Calculated properties

hexagonal Ta3VB8 in P6/mmm by r2SCAN → interband ε2 at 3 eV 7.7, interband ε2 at 5 eV 9.0
tetragonal ZrNi2ZnAl4 in I4/mmm by r2SCAN → interband ε2 at 3 eV 17, interband ε2 at 5 eV 12
orthorhombic CoPTe in Pmn21 by r2SCAN → interband ε2 at 3 eV 23, interband ε2 at 5 eV 12
monoclinic YZrPt2 in P21/m by r2SCAN → interband ε2 at 0.5 eV 81, interband ε2 at 0.75 eV 60, interband ε2 at 1 eV 40, interband ε2 at 1.25 eV 25, interband ε2 at 1.5 eV 14, interband ε2 at 2 eV 12
orthorhombic BaNi2Ge2 in Cmcm by r2SCAN → interband ε2 at 3 eV 8.7, interband ε2 at 5 eV 6.5
ScRu2Ga in P4/mmm by r2SCAN → interband ε2 at 3 eV 13, interband ε2 at 5 eV 10
hexagonal Rh6ZnP4 in P-6m2 by r2SCAN → interband ε2 at 3 eV 17, interband ε2 at 5 eV 11
tetragonal Ac2Au4ZnSi3 in P-4m2 by r2SCAN → interband ε2 at 0.5 eV 81, interband ε2 at 0.75 eV 32, interband ε2 at 1 eV 22, interband ε2 at 1.25 eV 17, interband ε2 at 1.5 eV 14, interband ε2 at 2 eV 16
Hf2TiInC in P4/mmm by r2SCAN → interband ε2 at 0.5 eV 26, interband ε2 at 0.75 eV 23, interband ε2 at 1 eV 19, interband ε2 at 1.25 eV 16, interband ε2 at 1.5 eV 13, interband ε2 at 2 eV 12
orthorhombic CaAg7Ga5 in Imm2 by r2SCAN → interband ε2 at 0.5 eV 143, interband ε2 at 0.75 eV 86, interband ε2 at 1 eV 56, interband ε2 at 1.25 eV 43, interband ε2 at 1.5 eV 30, interband ε2 at 2 eV 21
tetragonal LaNiRhSnSb in P4/nmm by r2SCAN → interband ε2 at 0.5 eV 45, interband ε2 at 0.75 eV 42, interband ε2 at 1 eV 28, interband ε2 at 1.25 eV 26, interband ε2 at 1.5 eV 23, interband ε2 at 2 eV 17
tetragonal Yb2AlSi2 in P4/mbm by r2SCAN → interband ε2 at 0.5 eV 47, interband ε2 at 0.75 eV 48, interband ε2 at 1 eV 32, interband ε2 at 1.25 eV 20, interband ε2 at 1.5 eV 18, interband ε2 at 2 eV 14